First-principles data

aqueous [Co(C2H2N3)(C2H3N3)(H2O)4]⁺ (octahedral, quartet, ligand bound by 2 ring N, protonated at ring N; ligand, in any protonation state: 1,2,4-triazole) was studied in B3LYP-D4/C-PCM with no outer waters, where its shortest bond length from Co to the ligand's ring N equals 2.061 Å, its longest bond length from Co to the ligand's ring N equals 2.106 Å, its shortest bond distance between cobalt and an aqua ligand equals 2.162 Å and its longest Co–water bond distance equals 2.190 Å.